monoclinic F5 Mg1 V1 [C2/c] by DFT-LDA => maximum spin magnetic moment on a single atom 1.847 μ_B
monoclinic C10H8P3O6V [C2] by HSE06+D3(BJ) (remark: doubtful: it includes the strain energy of another functional's geometry) => heat of formation -0.31 eV/atom
orthorhombic Au1 Ti4 [Fmmm] by r2SCAN meta-GGA => heat of formation -0.19 eV/atom
Pb3CdSSe3 [Imm2] by mTASK => calculated energy band gap 1.66 eV
hexagonal Al1 Ga1 Np1 [P6/mmm], +1.2% biaxial strain in the (0001) plane by HISS => calculated energy band gap 0.00 eV
Al4SnSiS2 [I-4] by r2SCAN meta-GGA => heat of formation -0.38 eV/atom
C18H10Se4 [P-1] by r²SCAN+D3(BJ) => D_calc 2.304 g cm⁻³, mean nearest-neighbor separation 1.257 Å, a-axis length 6.960 Å, cell parameter along the b axis 7.440 Å, lattice constant c 7.947 Å, avg. 1NN shell distance (Se site) 1.857 Å
hexagonal Ni1 Sr3 [P6322] by r²SCAN+rVV10 => V/N 40.4 Å³/atom
TaS2H [R3m] by rMS-RPBEl => m_h* (harmonic average over directions) 0.894 m₀
orthorhombic As1 Ga1 In4 Sb4 [Imm2] by PET-OMat-S (machine-learned potential) (remark: without LO-TO splitting) => maximum zone-center phonon frequency (no LO-TO splitting) 196 1/cm
trigonal As2 Li3 Y1 [P-3m1] by MGGAC => effective mass of electrons 0.37 m₀
tetragonal C3 N2 V2 Zr3 [I4/mmm] by r2SCAN meta-GGA => V/N 11.2 Å³/atom
tetragonal Ir1 Ni2 Si6 [I4/mmm] by WC => mean density of states in a window of roughly ±0.2 eV centred on E_F 0.169 states/eV per atom
monoclinic Au1 Cl3 [P21/c], +2.25% biaxial strain in the (001) plane, other dimensions held by r²SCAN+D3(BJ) => mean nearest-neighbor separation 2.284 Å, min. Cl–1NN distance 2.258 Å, distance from chlorine to the furthest atom in its first coordination sphere 2.358 Å
ferroelectric LiNbO3 [R3c] by DFT (PBEsol) => ε(0) 38.6 [measured: static permittivity = 28 (single crystal, 298 K, component along modulating field)]
monoclinic Fe1 Ni4 Pd4 [C2/m], -2% biaxial strain in the (100) plane by SevenNet-l3i5 (machine-learned potential) => strain-induced change in total energy 10.04 meV atom⁻¹, average in-plane stress (tensile positive) -6.103 GPa
tetragonal Ge1 In2 Te1 [I-42d] by PET-OMat-S (machine-learned potential) => arithmetic mean of the Voigt and Reuss shear moduli 18.59 GPa, Hill-averaged Young's modulus 47.27 GPa, elastic stiffness c11 49.57 GPa, elastic stiffness c12 27.22 GPa, elastic stiffness c13 25.93 GPa, elastic stiffness c33 52.75 GPa
monoclinic Hf3 Pt1 S4 Te4 [P2/m] by r²SCAN+D3(BJ) => V/N 26.4 Å³/atom
MgBe3Se4 [P-43m], +1.5% biaxial strain in the (001) plane by HSE06 hybrid DFT => V/N 19.5 Å³/atom
NbSn2Te3SSe2 [Cm] by rVV10 => heat of formation -0.35 eV/atom
tetragonal Cu1 Ga2 Te4 [I-42m], started as I-42m by PET-OMAD-S (machine-learned potential) => V/N 28.1 Å³/atom
hexagonal Au1 Ba4 Ir2 Zn1 [P-6m2] by DFT (PBEsol) => mean density of states in a window of roughly ±0.2 eV centred on E_F 0.772 states/eV per atom
BiFeO3 [P4mm], -1.5% uniaxial strain along [100] by optB88-vdW => magnetic moment 0.00 μ_B/atom [measured: BiFeO3 (perovskite): saturation moment per atom = 0.01 μB (in a saturating field, 5 K, weak ferromagnetism of canted antiferromagnet, epitaxial film, SQUID magnetometry)]
tetragonal O1 Se2 Te1 Y1 [P4/nmm], on the lattice of LaTeSe2O by SCAN => calculated energy band gap 0.00 eV